{"compound": "AgPdI3O9", "space_group": "P-1", "method": "r2SCAN meta-GGA", "effective electron mass at 8° to the a direction [m_e]": 2.2, "electron effective mass at 2° from the b axis [m_e]": 6.2}
{"compound": "T′-Sm2CuO4", "space_group": "I4/mmm", "method": "r2SCAN meta-GGA", "me* in the ab plane [m_e]": 0.56}